r2SCAN+rVV10 predicts that a surface Hf atom (bonded to 7 O; 1.2 Å below the adsorbate-free surface's top heavy atom) beside reacted F2 (split into 2 × F (on Hf)) on pristine monoclinic HfO₂(001) (coverage 0.95 per nm²) (remark: the surface is metastable, as it has a lower form; other products may be lower) has a d_min(Hf–O) of 2.01 Å and a longest Hf-O bond distance of 2.27 Å.